First-principles data

* Au2 Bi2 Ca3 (Cmmm), (111) face, Au-terminated, with Ca beneath: r²SCAN+rVV10 tensile surface stress averaged over directions 0.9 N/m
* D03 Cu3Al, dilute-limit Nb incorporation: r2SCAN (remark: it replaces Cu) heat of solution at saturation 1.43 eV, change of volume 10.1 Å³ per solute atom